formula  space group  case  functional  remark  result
NaTlIn₂C₂  P6̄m2  Pb_Tl defect, 1 in 4  r2SCAN meta-GGA  -  energy of substitution 0.36 eV
HfWO₅  Pmc2₁  -  DFT (PBEsol)  -  lattice parameter along the a axis 3.763 Å; cell parameter along the b axis 6.220 Å
PtPd₂Ni₃Si₃  Amm2  (010)-oriented surface, 21.3 Å film  r2SCAN meta-GGA  -  calculated E_gap 0.00 eV
Sn₂Pt₂Se₇S  -  freestanding sheet  HSEsol  doubtful  EA 4.59 eV
WN  P-3m1  neutral N vacancy, 36-atom cell  DFT (PBEsol)  -  density of states within about 0.4 eV of the Fermi energy 0.394 states/eV per atom
Co₂Al₅  C2/m  (001)-oriented surface, 11.9 Å film  PET-OMat-S (machine-learned potential)  -  E_surf 1.09 J/m2
NiPt  P6̄m2  (112̄0)-oriented surface, 9.4 Å film  AM05  -  density of states within about 0.2 eV of the Fermi energy 1.663 states/eV per atom; electron spin polarization in an energy window around EF -62.39 %; maximum site-projected spin moment 0.815 μ_B
TiMo  -  (010) film, about 12 Å thick ({110} on the underlying cubic axes), with Ni for the outermost Ti  DFT (PBEsol)  -  magnetization M 0.00 μB/atom
FeNiB  Ima2  (010)-oriented surface, 10.0 Å film  vdW-DF-cx  -  magnetization M 0.80 μB/atom
tungsten diphosphide  C2/m  (100)-oriented surface, 3.7 Å film  DFT (PBEsol)  -  work function φ 4.72 eV
CoFe  P6̄m2  (112̄0)-oriented surface, 8.6 Å film  EAM (force field)  -  E_surf 2.02 J/m2
ordered Ga₀.₂Al₀.₈N  Imm2  -  PBE+D3(BJ)  doubtful: it includes the strain energy of another functional's geometry  ΔEf -1.33 eV atom⁻¹